Calculated properties

At the DFT (r2SCAN) level, LaNiPt (space group P-6m2) shows an absorption of a small sphere in water (400 to 700 nm) of 12 μm²/μm³ and an absorption of a small sphere in water (700 to 1350 nm) of 4.2 μm²/μm³.
According to DFT (r2SCAN), Ba2In2Sn (space group No. 12) has an absorption of a small sphere in water (400 to 700 nm) of 17 μm²/μm³ and an absorption of a small sphere in water (700 to 1350 nm) of 5.9 μm²/μm³.
At the DFT (r2SCAN) level, ordered BaIn2Ga0.5Al1.5 (space group No. 115) shows an absorption of a small sphere in water (400 to 700 nm) of 11 μm²/μm³ and an absorption of a small sphere in water (700 to 1350 nm) of 4.7 μm²/μm³.
At the r2SCAN+rVV10 level, Tl3Se2S (space group No. 71) shows an absorption of a small sphere in water (400 to 700 nm) of 16 μm²/μm³ and an absorption of a small sphere in water (700 to 1350 nm) of 11 μm²/μm³.
At the DFT (r2SCAN) level, YPdSb (space group P63mc) shows an absorption of a small sphere in water (400 to 700 nm) of 9.5 μm²/μm³ and an absorption of a small sphere in water (700 to 1350 nm) of 2.9 μm²/μm³.
At the DFT (r2SCAN) level, Ba2CuO4 (space group I4/mmm) shows an absorption of a small sphere in water (400 to 700 nm) of 40 μm²/μm³ and an absorption of a small sphere in water (700 to 1350 nm) of 14 μm²/μm³.
According to DFT (r2SCAN), CeSi (cerium monosilicide) (space group No. 62) has an absorption of a small sphere in water (400 to 700 nm) of 13 μm²/μm³ and an absorption of a small sphere in water (700 to 1350 nm) of 6.1 μm²/μm³.
At the DFT (r2SCAN) level, CaNb3Se6 (space group No. 193) shows an absorption of a small sphere in water (400 to 700 nm) of 8.7 μm²/μm³ and an absorption of a small sphere in water (700 to 1350 nm) of 0.36 μm²/μm³.
At the DFT (r2SCAN) level, MnAgZn (space group No. 129) shows an absorption of a small sphere in water (400 to 700 nm) of 20 μm²/μm³ and an absorption of a small sphere in water (700 to 1350 nm) of 4.5 μm²/μm³.
According to DFT (r2SCAN), La2Ni3Ga (space group No. 194) has an absorption of a small sphere in water (400 to 700 nm) of 17 μm²/μm³ and an absorption of a small sphere in water (700 to 1350 nm) of 4.5 μm²/μm³.
According to DFT (r2SCAN), Y5Ge3O (space group No. 193) has an absorption of a small sphere in water (400 to 700 nm) of 13 μm²/μm³ and an absorption of a small sphere in water (700 to 1350 nm) of 6.1 μm²/μm³.
According to DFT (r2SCAN), Sc4IrPt2 (space group No. 166) has an absorption of a small sphere in water (400 to 700 nm) of 20 μm²/μm³ and an absorption of a small sphere in water (700 to 1350 nm) of 4.7 μm²/μm³.
According to DFT (r2SCAN), CsOsRhP2 (space group No. 119) has an absorption of a small sphere in water (400 to 700 nm) of 13 μm²/μm³ and an absorption of a small sphere in water (700 to 1350 nm) of 2.9 μm²/μm³.
According to DFT (r2SCAN), Nb2Ni2Al (space group Cmmm) has an absorption of a small sphere in water (400 to 700 nm) of 11 μm²/μm³ and an absorption of a small sphere in water (700 to 1350 nm) of 4.3 μm²/μm³.
At the DFT (r2SCAN) level, Pd2ZnAl3 (space group P4/mmm) shows an absorption of a small sphere in water (400 to 700 nm) of 12 μm²/μm³ and an absorption of a small sphere in water (700 to 1350 nm) of 3.3 μm²/μm³.
At the DFT (r2SCAN) level, Y4N3 (space group No. 139) shows an absorption of a small sphere in water (400 to 700 nm) of 16 μm²/μm³ and an absorption of a small sphere in water (700 to 1350 nm) of 17 μm²/μm³.